Computed values

Crystal, Space group, System, Theory, Remark, Average volume per atom [Å³/atom]
Gd3RbNa2S6, No. 12, -, DFT-HSE06, -, 25
KTaAs2, No. 122, -, LAK, -, 34
CaMg3Ta2N6, No. 1, -, DFT-PBEsol, -, 14
ordered Zn0.25Cd0.75As2, No. 164, -, MACE-MPA-0 (machine-learned potential), -, 22
SrSn2, I41/amd, -, DFT (LDA), -, 31
Ag2In3, P-3m1, -, AM05, -, 22
NaRhF6, No. 148, -, rMS-RPBEl, doubtful: it relaxed to a cell whose proportions differ from the given one's by over 8%, 18
TiW5Sb2, P-4m2, -, DFT-PBEsol, -, 16
Zr4InSnN2, No. 187, -, PET-OMat-S (machine-learned potential), -, 18
RbKPb2Sb2, P4mm, -, DFT-r2SCAN, -, 40
BeZn3Te4, P-4m2, -, OFR2, -, 26
Co2NiGe2, No. 160, at 4 GPa, AM05, -, 11
Ti3Ru, No. 71, -, SCAN+rVV10, -, 15
CuNiAgIn2, Cm, -, DFT-PBEsol, -, 17
ZnPbSn2S2Se2, No. 10, -, r2SCAN-L, -, 25
Mn2CoAl, No. 216, -3% (110) biaxial strain, PET-OMat-S+D3(BJ) (machine-learned potential), -, 11